Task: estimate the PBEsol result for Al2O3: α-Al2O3 with 1 C, 2 O and 2 H added, and 1 Al removed, in charge state −1, structure b9be07.
Answer: energy relative to the starting structure -2.54 eV

Task: estimate the PBEsol result for TiN(001) + 1 Cl + 1 O + 1 Ti (structure 498209).
Answer: energy relative to the starting structure 1.03 eV

Task: estimate the PBEsol result for SiO2: α-quartz with 2 C, 1 O and 2 H added, structure 342290.
Answer: energy relative to the starting structure -7.62 eV

Q: What does PBEsol give for HfO2: polar orthorhombic HfO2 with 1 O and 2 Ti added, and 2 Hf removed, in charge state −2, structure 900ba2?
A: The energy relative to the starting structure is -0.36 eV.

Q: What does r2SCAN give for AlN: AlN with 3 N, 1 Sc and 1 Si added, and 2 Al removed, in charge state +1, structure 7fcc37?
A: The energy relative to the starting structure is -0.35 eV.

Task: estimate the PBEsol result for Si: silicon with 1 As and 2 Ga added, and 1 Si removed, structure a495fa.
Answer: energy relative to the starting structure -0.29 eV

Task: estimate the r2SCAN result for Ge: germanium with 2 N and 1 Si added, in charge state +2, structure 273360.
Answer: energy relative to the starting structure -0.82 eV

Task: estimate the PBEsol result for ZrO2: monoclinic ZrO2 with 1 C, 1 N and 1 H added, and 1 O removed, structure cbaa3e.
Answer: energy relative to the starting structure -1.71 eV

Task: estimate the PBEsol result for C: diamond with 1 B and 1 S added, and 4 C removed, structure 5c1f7d.
Answer: energy relative to the starting structure -0.96 eV

Q: What does r2SCAN give for SiC: 4H-SiC with 3 Cl and 1 Si added, in charge state +2, structure 9741c1?
A: The energy relative to the starting structure is -4.69 eV.

Task: estimate the PBEsol result for Ru: the Ru(0001) surface with 1 C, 1 Ru and 3 H added, structure 95068c.
Answer: energy relative to the starting structure -0.13 eV

Q: What does PBEsol give for InP: the InP(110) surface with 2 O, 1 Si and 2 H added, structure e96312?
A: The energy relative to the starting structure is -0.18 eV.

Q: What does r2SCAN give for GaN: GaN with 2 Mg, 1 O and 2 H added, and 2 Ga and 1 N removed, in charge state −1, structure 53898b?
A: The energy relative to the starting structure is -2.89 eV.

Q: What does PBEsol give for InAs: InAs with 4 As added, in charge state +1, structure 9d4eb1?
A: The energy relative to the starting structure is -1.01 eV.